HSE12 gives the (11-20) surface of Zr4SiC2P in P-6m2 (6.7 Å film) (remark: doubtful: it includes the strain energy of another functional's geometry) an E<sub>surf</sub> of 2.12 J m-2.
SevenNet-l3i5 (machine-learned potential) gives Te substituting for As in In3AlAs4 in I-42m (1 in 16) an energy of substitution of 0.21 eV.
LDA gives the point defect K<sub>Sr</sub> (site 3 of 3) in Sr<sub>3</sub>Sc<sub>4</sub>O<sub>9</sub> (strontium scandium oxide) in R3 (substitution level 1/6) (remark: doubtful: the moment doesn't fit the electron count, so bands are partly filled on this k-mesh) a computed largest energy gap near the Fermi level of 3.239 eV and a computed highest occupied to lowest unoccupied eigenvalue gap of 0.000 eV.
MACE-MPA-0 (machine-learned potential) gives Ca2Mg3La in P4/mmm a ΔE<sub>f</sub> of -0.09 eV atom⁻¹.
SevenNet-l3i5 (machine-learned potential) predicts that the point defect Cd<sub>Nb</sub> in A15 Nb<sub>3</sub>Al (substitution level 1/24) has an energy of substitution of 1.02 eV.
HSE06 predicts that the point defect Bi<sub>Sc</sub> (15-fold site) in Sc<sub>5</sub>Si<sub>3</sub> (scandium silicide) in P6<sub>3</sub>/mcm (substitution level 1/20) has an energy of substitution of 2.17 eV.
PET-OMat-S (machine-learned potential) predicts that a (11-20)-oriented intermetallic Sr<sub>3</sub>Ni<sub>3</sub>Ga<sub>4</sub> surface in R3m (film thickness 15.4 Å) has an E<sub>surf</sub> of 0.84 J m-2.
r²SCAN gives the point defect Si<sub>Ge</sub> in Fe<sub>4</sub>IrCoGe<sub>2</sub> (iron iridium cobalt germanide) in P-4m2 (substitution level 1/8) a lattice parameter along the a axis of 4.067 Å, a cell length c of 5.872 Å, a ⟨d<sub>NN</sub>⟩ (dopant site, 14-fold coordination) of 2.653 Å and a relative change in volume per atom of -0.653 %.
rVV10 gives the point defect Sc<sub>Zr</sub> (site 1 of 2) in HfZr<sub>2</sub>TiSe<sub>8</sub> (hafnium zirconium titanium selenide) in P3m1 (substitution level 1/8) an energy of substitution of -0.07 eV.
HSE06 predicts that the neutral point defect V<sub>Ge</sub> in Ga<sub>2</sub>GeBi in I-42d (32 atoms per supercell, pure elements as reference) (remark: doubtful: it includes the strain energy of another functional's geometry) has a formation energy E<sub>f</sub> of 1.66 eV.
r2SCAN+rVV10 predicts that a free-standing 2D crystal of ZnRe<sub>2</sub>O<sub>8</sub> (zinc rhenium oxide) in P-3m1 (2-layer-thick film) has an IP of 9.17 eV.
vdW-DF2 predicts that the (11-20) surface of In3AlN3P in P3m1 (7.1 Å film) has an IP of 5.14 eV.
SCAN+rVV10 predicts that a sheet of PtS2 in Pbca (3 layers) has a cleavage energy of 0.34 J m-2.
GGA-PBEsol gives the neutral point defect V<sub>B</sub> in InBPAs in Pmm2 (simulation box of 32 atoms) an electronic density of states near the Fermi level (within about 0.4 eV) of 0.225 states/eV per atom.
r²SCAN predicts that AgMnO<sub>2</sub> (silver manganese oxide) in C2/m (remark: not the ground state) has a lattice parameter along the a axis of 5.573 Å, a b of 2.896 Å and a cell length c of 6.344 Å.
GGA-PBEsol predicts that a (010)-oriented Sn<sub>6</sub>SSe<sub>5</sub> surface in C2/m (film thickness 12.6 Å) has an EA of 4.09 eV.